Computed values

crystal	space group	theory	result
rhombohedral KSn₄Se₈	#166	Ziman's formula (on r2SCAN's electron-phonon coupling, with PBEsol's spin-orbit correction)	rise of the phonon-limited resistivity with temperature at 300 K in r2SCAN, with any correction for spin-orbit coupling 0.348 % per K
hexagonal Hf₂CBi	#194	Ziman's formula (on r2SCAN's electron-phonon coupling, with PBEsol's spin-orbit correction)	rise of the phonon-limited resistivity with temperature at 300 K in r2SCAN, with any correction for spin-orbit coupling 0.363 % per K
Cs2P3	Fmmm	HSEsol	static dielectric constant 7.7
monoclinic BiRuTe	#14	Boltzmann equation in r2SCAN+rVV10	share of the lattice thermal conductivity that is tunnelling between modes at 300 K by the Boltzmann equation in r2SCAN 0.53 %; ratio of the best direction's lattice thermal conductivity to the worst's at 300 K by the Boltzmann equation in r2SCAN 1.12; lattice thermal conductivity in its worst direction at 300 K by the Boltzmann equation in r2SCAN 11.19 W/(m K); mean width of the phonons, as a share of their frequency, at 300 K by the Boltzmann equation in r2SCAN 0.39 %; mean lattice thermal conductivity at 300 K by the Boltzmann equation in r2SCAN 11.94 W/(m K)